DFT results

With DFT (r2SCAN), we obtain for Ta14AuS2 in R-3, rhombohedral a calculated bandgap of 0.00 eV.

With hybrid DFT (HSE06), we obtain for RbAgNpCl6 in P-31c, trigonal a calculated bandgap of 2.87 eV.

Calculations on Rb4RuO5 in C2, monoclinic with hybrid DFT (HSE06) yield a calculated bandgap of 2.61 eV.

With hybrid DFT (HSE06), we obtain for C10H18Cl4CuN4 in P-1, triclinic a calculated bandgap of 2.70 eV.

Calculations on Nb2Fe3Ge in P6_3/mmc, hexagonal with hybrid DFT (HSE06) yield a calculated bandgap of 0.00 eV.

Calculations on CsRb2PaCl8 in P2/m, monoclinic with r²SCAN+rVV10 yield a calculated bandgap of 0.66 eV.

With DFT (r2SCAN), we obtain for Hf10AgSb5 in I422, tetragonal a calculated bandgap of 0.00 eV.

With hybrid DFT (HSE06), we obtain for MgSeF6 in P2_1/c, monoclinic a calculated bandgap of 5.97 eV.

Calculations on PuNBr in P4/nmm, tetragonal with hybrid DFT (HSE06) yield a calculated bandgap of 1.06 eV.

With DFT (r2SCAN), we obtain for MgZr3Ru2 in P4/mmm, tetragonal a calculated bandgap of 0.00 eV.

With DFT (r2SCAN), we obtain for Zr4NiAu in P4/mcc, tetragonal a calculated bandgap of 0.00 eV.

With DFT (r2SCAN), we obtain for V14WAl in Cmmm, orthorhombic a calculated bandgap of 0.00 eV.

Calculations on Cs4AuSb in C2/c with DFT (r2SCAN) yield a calculated bandgap of 0.82 eV.

Calculations on VSi2O6 in Pbca, orthorhombic with r²SCAN+U yield a calculated bandgap of 1.15 eV.

Calculations on SrCaS2 in R-3m with hybrid DFT (HSE06) yield a calculated bandgap of 3.38 eV.

Calculations on LaAcBiN in P4/nmm, tetragonal with hybrid DFT (HSE06) yield a calculated bandgap of 0.22 eV.

With r²SCAN+rVV10, we obtain for Rb4Pa3PuSe8 in R-3m, rhombohedral a calculated bandgap of 0.00 eV.

Calculations on TlH4Cl in C2/m, monoclinic with hybrid DFT (HSE06) yield a calculated bandgap of 3.79 eV.

With DFT (r2SCAN), we obtain for Ag8Te3Se in P1, triclinic a calculated bandgap of 0.34 eV.

With hybrid DFT (HSE06), we obtain for Na2LiBiMg2O6 in C2/m, monoclinic a calculated bandgap of 3.66 eV.

Calculations on Tl4HgI6 in P4/mnc with hybrid DFT (HSE06) yield a calculated bandgap of 1.76 eV.

With hybrid DFT (HSE06), we obtain for V2CSe2 in P-3m1 a calculated bandgap of 0.00 eV.

With r²SCAN+rVV10, we obtain for La5Bi4S in Immm, orthorhombic a calculated bandgap of 0.00 eV.

Calculations on Y6BiAs2P3 in C2/m, monoclinic with DFT (r2SCAN) yield a calculated bandgap of 0.00 eV.